First-principles data

Q: What does r2SCAN meta-GGA give for Ho3Mg3PdIn2H3 (space group P-62m, No. 189) (remark: 4f moments left out)?
A: The magnetic moment is 0.00 μB/atom.

Task: estimate the DFT (PBE) result for intermetallic WPt (space group P4/mmm, No. 123).
Answer: E_f -0.17 eV atom⁻¹

Task: estimate the r2SCAN meta-GGA result for the hafnium palladium antimonide Hf6PdSb (space group Fm-3m, No. 225).
Answer: magnetic moment 0.00 μB/atom

Q: What does HSE06 hybrid DFT give for orthorhombic CaZrO3 (space group Pnma)?
A: The calculated energy band gap is 5.64 eV.